- low quartz (silica), P<sub>O</sub> center, charge 0, spin 1/2, about C1 symmetry, nucleus: O with 2 Si at 1.61 Å, 3.08 Å from the atom with the most spin: HSE06 net p spin on the atom (in its PAW sphere) 0.011 electrons
- monoclinic HfO2 (P21/c), Co on Hf's site, charge +1, spin 1, about C1 symmetry, nucleus: O with 1 Co at 1.97 Å and 2 Hf at 2.36 to 2.37 Å, 1.97 Å from the atom with the most spin: HSE06 (remark: a lower, rearranged state exists; the ground state is unsure) net p spin on the atom (in its PAW sphere) 0.700 electrons